tetragonal barium tin tetrafluoride, element: F by an NMR calculation (GIPAW in r2SCAN-L) -> largest ¹⁹F CSA span (Ω) 129 ppm